First-principles data

a-In-Ga-O (cation ratio In:Ga = 1:2), O atom (neighbours Ga at 1.82 Å (which has 4 O), In at 2.12 Å (6 O), In at 2.15 Å (6 O)), defect-free quenched configuration #6 by r2SCAN ΔSCF (remark: not checked against measurements; a learned potential made the glass) -> ΔBE(O 1s) relative to the O mean in the defect-free film -0.73 eV
(101)-oriented alpha-cristobalite SiO2 with 4.9 Q3 Si-OH surface sites per nm², band of the Si-O stretch of OH bonded to Si (mixed with the bend of OH bonded to Si; motion of the slab's own bonds; 5 modes per cell) at the reacting site before the step O-H* + Ru(EtCp)(dmpd) → O-Ru(EtCp)* + Hdmpd (dmpd = 2,4-dimethylpentadienyl), lateral cell size 1.6 nm² by rev-vdW-DF2 (remark: such values missed their lab check in r2SCAN+rVV10) -> intensity-weighted band center in the harmonic approximation 894 cm-1
AlN (aluminum nitride), titanium substitutional on aluminum complexed with a zinc substitutional on aluminum, ground-state structure at each charge state q by r2SCAN (remark: not checked against measurements) -> lowest diagonal component of the elastic dipole tensor in its principal axes, for charge state +1 and a Fermi level at the valence band edge (positive if it swells the crystal) 7.1 eV, intermediate principal component of the defect elastic dipole in charge state +1, Fermi energy at the valence-band maximum, positive for a defect that expands the host 8.3 eV, largest principal elastic dipole component, q = +1, Fermi level referenced to and set at the VBM (positive sign for lattice dilation) 8.9 eV
interstitial C at the Σ5 (310)[001] symmetric tilt grain boundary in fcc Cu, one C atom per 0.20 nm² of boundary, pulled along its normal at 0 K with the lateral lattice held, 40-site bicrystal 3.6 Å across at its narrowest with boundaries 12 Å apart by PBEsol (remark: not checked against measurements; too small to tell from the scatter between runs) -> relative change in ideal tensile strength, (σ_max − σ_max(clean GB))/σ_max(clean GB) -7.4 %
elementary step SiH3Cl* → SiH3* + Cl* on RuSi(110) (CsCl structure, Ru/Si termination) precovered with 13.4 O nm⁻², simulation cell of 0.97 nm² in the surface plane by r2SCAN+rVV10//rev-vdW-DF2 (remark: the same calculation in rev-vdW-DF2 missed its lab check on clean surfaces' barriers; the layer has a lower arrangement that the search missed; the barrier may be too high, as the path starts above the reactants' lowest state; the surface itself rearranges; counts from the reactant's rearranged layer; the top may be too high, as its layer is in a higher form than the reactant's; may include a further rebuilding of the surface) -> apparent activation energy relative to the gas-phase reactant 2.06 eV
a Si vacancy near the interface of SiO2 on 4H-SiC(11-20), 6.8 Å into the 4H-SiC from interface 1, at a site bonded to 4 C by HSE06 (remark: one site in one model; this method missed its lab check) -> ε(-2/-3) − E_VBM, a-SiO2 5.24 eV, separation between the amorphous SiO2 conduction-band edge and the -2/-3 trap level, EC − Et 2.23 eV
Cl dopant at the O site of amorphous In-Zn-O with cation ratio In:Zn = 2:1, Fermi level at the conduction-band minimum, relative to ½Cl2 and ½O2 by HSE06 (remark: a learned potential made the glass; not checked against measurements; some sites trap no further electrons) -> standard deviation of the defect formation energy across sites (q = +1) 0.44 eV
vacuum-separated ZrO2 (-111) slab containing 6 cation layers and constructed from the monoclinic structure (space group P21/c), bare slab, 2 La_Zr + 1 V_O per 44 Å² cell, La in the 2nd cation layer by r2SCAN+rVV10 (remark: not checked against measurements; includes a move of the O vacancy to the surface) -> mean change on doping in the bond vectors of cation layer 1, counted from the face near the dopants 0.80 angstrom, mean change on doping in the bond vectors of cation layer 2, counted from the face near the dopants 0.64 angstrom, mean change on doping in the bond vectors of cation layer 3, counted from the face near the dopants 0.18 angstrom, mean change on doping in the bond vectors of cation layer 4, counted from the face near the dopants 0.07 angstrom, mean change on doping in the bond vectors of cation layer 5, counted from the face near the dopants 0.04 angstrom, mean change on doping in the bond vectors of cation layer 6, counted from the face near the dopants 0.03 angstrom